Computed values

HSEsol gives Be<sub>2</sub>MgP<sub>2</sub>(11-20) (space group P-3m1, No. 164) (10.9 Å thick layer) a conduction band minimum below the vacuum level of 3.57 eV.

r²SCAN gives the (100) surface of RbLiO (space group Pnma) (9.7 Å film) a conduction band minimum below the vacuum level of 1.01 eV.

optB86b-vdW predicts that the (010) surface of CaInBr3 (space group Cmcm) (13.8 Å film) has a conduction band minimum below the vacuum level of 3.00 eV.

r²SCAN gives the (100) facet of strontium selenate (SrSeO<sub>4</sub>) (space group Cmcm, No. 63) (11.2 Å thick layer) a conduction band minimum below the vacuum level of 3.15 eV.

PBEsol predicts that the (10-10) surface of Pb2CdSe3 (space group P-3m1) (14.6 Å film) has a conduction band minimum below the vacuum level of 4.00 eV.

HSE06 gives a neutral astatine vacancy (next to 1 Mg and 2 Sn) in a sheet of SnMgAt<sub>4</sub> (36-atom supercell) a conduction band minimum below the vacuum level of 3.90 eV.

PBEsol predicts that TlLi<sub>2</sub>AsS<sub>4</sub>(100) (space group I-42m, No. 121) (13.2 Å thick layer) has a conduction band minimum below the vacuum level of 4.54 eV.

WC predicts that AuCsClF<sub>2</sub>(010) (space group C2/m, No. 12) (9.8 Å thick layer) has a conduction band minimum below the vacuum level of 5.30 eV.